Computed values

B3LYP-D4/C-PCM run on fourth transition state in the aqueous cleavage of the Si-N bond of SiF3-NHSi(OH)3 (a cluster model of silicon nitride) by F⁻, 3 further explicit waters, etchant at 1 mol/L, associative path; at this point: Si-N breaks finished: Si-N distance (bond to the leaving group) = 3.015 Å, magnitude of the imaginary frequency = 68 cm-1
B3LYP-D4/C-PCM run on second reaction intermediate for cleaving the Si–N bond of Si(NH2)3–NH2 (a cluster representing silicon nitride) with F⁻ in water, 6 further explicit waters, etchant at 1 mol/L, associative path; at this point: adduct finished: Si-N distance (bond to the leaving group) = 1.998 Å, Si-F distance (new bond) = 1.728 Å, angle between the new bond and the bond to the leaving group = 179 degrees
B3LYP-D4/C-PCM run on first reaction intermediate as water cleaves the Si-N bond of SiF3-NHSiH3 (a Si₃N₄ cluster model) in aqueous solution, 4 further explicit waters, in pure water, associative path; at this point: adduct finished: Si-N distance (bond to the leaving group) = 1.723 Å, Si-O distance (new bond) = 1.741 Å, angle between the new bond and the bond to the leaving group = 122 degrees
ωB97X-D3(BJ) run on the transition state of the gas-phase ligand exchange Ta((CH3)3CN)(N(CH3)2)3 + SiH2Cl2 → Ta((CH3)3CN)(N(CH3)2)2Cl + SiH2ClN(CH3)2, singlet path, step 1 of 2 finished: Si-N distance (bond that the reaction forms) = 2.64 Å, Si-N Mayer bond order (bond that the reaction forms) = 0.17
B3LYP-D4/C-PCM run on second intermediate in the aqueous cleavage of the Si-N bond of Si(OH)3-N(SiH3)2 (a cluster model of silicon nitride) by H2O2 (keeping its O-O bond), 3 further explicit waters, etchant at 1 mol/L, associative path; at this point: adduct finished: Si-N distance (bond to the leaving group) = 2.038 Å
B3LYP-D4/C-PCM run on first transition state in the aqueous cleavage of the Si-N bond of Si(NHSiH3)2(NH2)-NHSiH3 (a cluster model of silicon nitride) by HO2⁻ (keeping its O-O bond), 3 further explicit waters, etchant at 1 mol/L, associative path; at this point: Si-O forms finished: Si-N distance (bond to the leaving group) = 1.721 Å, magnitude of the imaginary frequency = 112 cm-1, Si-O distance (forming bond) = 2.465 Å, angle between the forming bond and the bond to the leaving group = 76 degrees
B3LYP-D4/C-PCM run on fourth transition state in the aqueous cleavage of the Si-N bond of Si(OSiH3)(NH2)2-NHSiH3 (a cluster model of silicon oxynitride) by HF2⁻ with NH4⁺, 3 further explicit waters, etchant at 1 mol/L, its parts already together, associative path; at this point: 2 H transfers finished: Si-N distance (bond to the leaving group) = 1.964 Å, magnitude of the imaginary frequency = 1006 cm-1
B3LYP-D4/C-PCM run on first transition state in the aqueous cleavage of the Si-N bond of Si(NHSiH3)(NH2)2-NH2 (a cluster model of silicon nitride) by HO2⁻ (keeping its O-O bond), 3 further explicit waters, etchant at 1 mol/L, associative path; at this point: Si-O forms finished: Si-N distance (bond to the leaving group) = 1.748 Å, magnitude of the imaginary frequency = 129 cm-1, Si-O distance (forming bond) = 2.420 Å, angle between the forming bond and the bond to the leaving group = 78 degrees
B3LYP-D4/C-PCM run on the second intermediate in the aqueous cleavage of the Si-N bond of SiF3-NHSi(OH)3 (a cluster model of silicon nitride) by water (helped by H3PO4), 3 further explicit waters, etchant at 1 mol/L, associative path; at this point: adduct finished: Si-N distance (bond to the leaving group) = 1.926 Å, Si-O distance (new bond) = 1.658 Å, angle between the new bond and the bond to the leaving group = 90 degrees
ωB97X-D3(BJ) run on transition state of the gas-phase ligand exchange Hf(N(CH3)2)3Cp + SiH2Cl2 → Hf(N(CH3)2)2CpCl + SiH2ClN(CH3)2, reaction path with spin multiplicity 1 finished: Si-N distance (forming bond) = 1.77 Å, Si-N Mayer bond order (forming bond) = 0.95
B3LYP-D4/C-PCM run on second transition state for cleavage of the Si-N bond in the silicon nitride cluster model Si(NH2)2(OH)-NHSiH3 by aqueous HF2⁻, 6 further explicit waters, etchant at 1 mol/L, associative path; at this point: 3 H transfers finished: Si-N distance (bond to the leaving group) = 1.814 Å, magnitude of the imaginary frequency = 1078 cm-1
B3LYP-D4/C-PCM run on the intermediate in the aqueous cleavage of the Si-N bond of Si(NH2)3-NH2 (a cluster model of silicon nitride) by HF, no further explicit waters, etchant at 1 mol/L, associative path; at this point: adduct finished: Si-N distance (bond to the leaving group) = 2.047 Å, Si-F distance (new bond) = 1.719 Å, angle between the new bond and the bond to the leaving group = 180 degrees